Simulation summary

Calculations on F on C's site at the C core of the 90° Shockley partial in SiC [F-43m] (Burgers vector 1/6⟨112⟩, line along ⟨110⟩, glide plane (111), core structure: glide set, with the double-period reconstruction, one defect per 12.3 Å of line) with r²SCAN (remark: an electronic state is unsure) yield a d_NN(F), bulk, q = +2 of 1.79 Å, a q_Löwdin(F), bulk, defect charge +2 of -0.43 e and a Hirshfeld magnetic moment of F in the bulk in charge state +2 of 0.05 μ_B.